formula & system & functional & site spin magnetisation (Voronoi-cell integration) [electrons] \\
\hline
diamond cubic Si & Ga_{Si}–Feᵢ, charge 0, spin 3/2, about C3v symmetry, nucleus: Si with 4 Si at 2.35 to 2.36 Å, 4.58 Å from the atom with the most spin, mean of 3 alike & r2SCAN on HSE06 geometries & 0.005 \\